According to a collision-limit estimate on ωB97M(2)//PBE0-D3(BJ), the gas-phase reaction LaCp2(nPr) → LaCp2 + nPr (remark: not checked against measurements) has a log₁₀ of the upper-bound high-pressure-limit rate coefficient in s⁻¹ at 200 °C of -9.9, a log₁₀ of the upper-bound high-pressure-limit rate coefficient in s⁻¹ at 300 °C of -4.9 and a log₁₀ of the upper-bound high-pressure-limit rate coefficient in s⁻¹ at 400 °C of -1.3.

According to rev-vdW-DF2//r2SCAN+rVV10, the ligand transfer F* + SiCl2(CH3)2 → Cl* + SiFCl(CH3)2, which hands Cl to a top Mg atom (originally bonded to 5 F) on (110) surface of MgF2 (periodic surface cell, 1.58 nm² in area) (remark: not checked against measurements) has an E_ads before reaction (negative = bound) of -0.88 eV and a reaction energy from the separated reactants to the adsorbed products, before desorption of -0.68 eV.

At the r2SCAN-D4//ωB97X-D3(BJ) level, gaseous IrCl (name: iridium monochloride) (remark: not checked against measurements) shows an adiabatic ionization energy (AIE) of 9.05 eV.

According to r2SCAN, an O atom (bonded to 1 In and 2 Ga; 2.74 Å from the defect) at interstitial H (charge -1; as H on metal; nearest metals Ga at 1.5 Å, Ga at 2.1 Å, In at 2.8 Å, Ga at 2.8 Å and In at 2.9 Å) in amorphous oxide of In and Ga in the atomic ratio 1:2 (remark: not checked against measurements; a learned potential made the glass; usually not the lowest form at this charge; without the cell's charged background, about 0.2 eV higher per unit of positive charge; with the core hole its sign may differ) has a ΔEB(O 1s, initial state) with respect to the pristine-film O average of -0.28 eV and an O 1s binding energy shift in the initial-state approximation, relative to the same atom without the defect of -0.11 eV.

According to rev-vdW-DF2, SiH2I* on Si-terminated tetragonal MoSi2(112) with O* preadsorbed at 12.1 nm⁻² (slab area 1.24 × 10⁻¹⁴ cm² per cell) (remark: this method missed its lab check on clean surfaces; the surface itself rearranges; the layer has a lower arrangement that the search missed; may include a further rebuilding of the surface) has an E_f [SiH4(g)/HI(g)/H2(g) reference] of -1.19 eV and a change in adsorption energy relative to the clean surface (positive = weaker binding) of 0.52 eV.

According to r2SCAN+rVV10, a freestanding Hf0.5Zr0.5O2 membrane with (010) faces and 6 cation layers, derived from the antipolar orthorhombic Pbca polymorph (indexed on a 10.0 × 5.2 × 5.1 Å cell, Hf and Zr in alternate planes, in-plane lattice relaxed, with areas as cut, bare) (remark: this method missed its lab check) has a Δd_1,2/d_bulk (cation layers counted from the higher-vacuum-level face) of -4.3 %, a Δd_2,3/d_bulk (cation layers counted from the higher-vacuum-level face) of 0.1 %, a Δd_3,4/d_bulk (cation layers counted from the higher-vacuum-level face) of -0.5 %, a Δd_4,5/d_bulk (cation layers counted from the higher-vacuum-level face) of 0.4 % and a Δd_5,6/d_bulk (cation layers counted from the higher-vacuum-level face) of -3.3 %.

According to RPBE + transition-state theory with r2SCAN vibrations, orthorhombic Al2Ti in Cmmm, no. 65 (0.2 at.% off stoichiometry on the Ti-rich side, lattice constants a < b) (remark: the same calculation in r2SCAN missed its lab check on diffusion in compounds; a lower path may exist) has a diffusion activation energy Q of Al in the c direction at 300 °C (net atomic transport, not tracer) of 2.21 eV, a log10 of the mass-transport (non-tracer) diffusion coefficient of Al along the c axis in cm²/s at 100 °C of -32.3, a log10 of the mass-transport (non-tracer) diffusion coefficient of Al along the c axis in cm²/s at 300 °C of -21.9 and a log10 of the mass-transport (non-tracer) diffusion coefficient of Al along the c axis in cm²/s at 400 °C of -19.0.

According to HSE06 on r2SCAN geometries, a Ga atom (neighbours O at 1.85, 1.86, 1.93, 2.01 and 2.18 Å; nearest metal Zn at 2.77 Å; 3.26 Å from the defect) at interstitial H (charge 0; as H on metal; nearest metals Zn at 1.8 Å, Zn at 1.8 Å, Zn at 2.8 Å, Ga at 3.1 Å and Ga at 3.1 Å) in low-density amorphous InGaZnO4 (5.53 g/cm³) (remark: a learned potential made the glass; the structure isn't a minimum in HSE06; this form is never the stable one in HSE06) has a site-projected s spin magnetisation (PAW sphere) of -0.002 electrons, an α minus β p-electron population in the atom's PAW sphere of -0.002 electrons and a d-projected spin population within the atomic PAW sphere of 0.002 electrons.